Simulation summary

GGA-PBE gives TiIr2NbO8 (Cmmm) (at 4 GPa) a computed band gap of 0.0 eV. HSE06@PBE predicts that AlP (P6$_{3}$mc) (in the unit cell of AlAs) has a computed band gap of 2.7 eV. When unstrained AlP (F-43m) is measured, the band gap is 2.45 eV (300 K). LDA predicts that Ca$_{4}$GeBr$_{4}$ (P-43m) has a computed band gap of 0.3 eV. GGA-PBEsol predicts that AlB$_{2}$N$_{2}$As (Cm) (in the unit cell of AlB$_{2}$N$_{2}$P) has a computed band gap of 1.2 eV.